Computed values

At the rev-vdW-DF2 level, monoclinic hafnium oxide (P21/c) shows an energy of a Pbca structure above this one of 0.010 eV/atom.